First-principles data

interstitial H near the interface of Si3N4 on Si(001), 1.5 Å into the amorphous Si3N4 from interface 1, bonded to 1 N at charge +1, bonded to 1 Si at charge -1 by r2SCAN (remark: one site in one model; shallow levels aren't counted) => stable charge state at the Si VBM 1 e, thermodynamically stable charge state for E_F at the Si CBM -1 e
In on Si's site near the interface of SiO2 on Si(001), distance from interface 1 into the Si: 3.6 Å by HISS (remark: one site in one model; shallow levels aren't counted) => stable charge state at the Si VBM 0.00 e, thermodynamically stable charge state for E_F at the Si CBM -1 e